compound, symmetry, method, result
MgHg3Te4, P-43m, r2SCAN shifted to the HSE06 gap with spin–orbit coupling, "linear absorption coefficient (direct transitions, 589 nm) 15 per μm; limiting efficiency of a 0.5-micrometre-thick solar cell based on the direct absorption spectrum 15.1 %"
Al2B24C, Pnn2, DFT (r2SCAN), Drude plasma energy ħΩ_p 1.87 eV; √⟨v_F²⟩ 2.52 ×10⁵ m/s; interconnect figure of merit ρλ 39.6 ×10⁻¹⁶ Ω m²; plasma frequency along the direction where it is lowest 1.59 eV; ħω_p (max) 2.09 eV; ρ_0λ along the best axis 32.3 ×10⁻¹⁶ Ω m²